First-principles data

Q: What does HSE give for antimony incorporated on the sulfur sublattice (SbS) in triclinic Ag2BaSSiTe3 (space group P1) (1 of 4 replaced) (remark: doubtful: it includes the strain energy of another functional's geometry)?
A: The substitutional energy is 2.38 eV.